According to r2SCAN+rVV10, a surface Pt atom (bonded to 9 Pt, and to O of the adsorbate; level with the adsorbate-free surface's top heavy atom) beside intact adsorbed EtOH on bare Pt(111) slab (adsorbate coverage of 0.94 per nm²) has a length of the shortest platinum–platinum bond of 2.79 Å, a d_max(Pt–Pt) of 2.83 Å and a platinum–oxygen bond distance to the adsorbate of 2.28 Å.